{"compound": "α-cristobalite SiO2(101) surface with 4.9 single silanol groups per nm²", "system": "band of the rock of CH3 bonded to Hf (the higher in wavenumber of 2 such; one mode per cell) at the reacting site after the step O-H* + HfCp2Me2 → O-Hf(C5H5)2Me* + CH4, supercell cross-section 1.6 nm²", "method": "rev-vdW-DF2", "remark": "not checked against measurements; the product may have lower forms", "integrated IR absorption intensity per cell, polarised along the surface normal [km/mol]": 0.1}